DFT results

a-Si3N4 with 4.3 NH2/nm² and 4.3 NH/nm², WF6 adsorbed on a full inhibitor layer of acetic acid (bound by AcOH + NH2* → C2H3O2* + NH3; 4.3 per nm²), less one molecule per cell,, supercell area of 1.16 nm² | transition-state theory on r²SCAN+rVV10 (remark: not checked against measurements; one patch of a glass that a learned potential made; the slab has a lower form; with estimated vibrations) | Arrhenius desorption activation energy of the intact molecule at 400 °C: 0.80 eV | log10 of the frequency factor for molecular desorption in s⁻¹ at 400 °C: 17.2 | log10 k_des (k_des in s⁻¹) for desorption of the intact molecule at 250 °C: 9.5 | log10 k_des (k_des in s⁻¹) for desorption of the intact molecule at 400 °C: 11.2 | log10 k_des (k_des in s⁻¹) for desorption of the intact molecule at 550 °C: 12.3
bare W(110), bis(ethylbenzene)molybdenum adsorbed on a full inhibitor layer of acetylacetone (enol) (bound by Hacac → C5H7O2* + ½ H2; 2.7 per nm²), less one molecule per cell,, 1.48 nm² cell | transition-state theory on rev-vdW-DF2//r²SCAN+rVV10 (remark: not checked against measurements; with estimated vibrations) | Arrhenius desorption activation energy of the intact molecule at 250 °C: 0.98 eV | log10 k_des (k_des in s⁻¹) for desorption of the intact molecule at 150 °C: 8.2 | log10 k_des (k_des in s⁻¹) for desorption of the intact molecule at 250 °C: 10.5 | log10 k_des (k_des in s⁻¹) for desorption of the intact molecule at 350 °C: 12.0